DFT results

formula & space group & system & functional & remark & result \\
\hline
monoclinic SrCa$_2$YPt & P2/m & K$_\text{Sr}$, 1 out of 6 & HSE06 hybrid DFT & - & electronic density of states near the Fermi level (within about 0.4 eV) 0.643 states/eV per atom \\
cubic ZrIrPdAl & F-43m & - & HLE17 & - & electronic density of states near the Fermi level (within about 0.2 eV) 0.644 states/eV per atom; mean carrier speed at the Fermi energy 3.902 10⁵ m/s \\
triclinic In$_2$Ga$_2$Al$_2$N$_3$AsP$_2$ & P1 & - & HSE06 hybrid DFT & doubtful: it includes the strain energy of another functional's geometry & heat of formation -0.30 eV/atom \\
orthorhombic BaSn$_2$O$_3$ & Pnna & V$_\text{Ba}$[0], 24-atom host supercell, chemical potentials taken from the elemental phases & DFT (PBEsol) & - & energy of formation 6.44 eV \\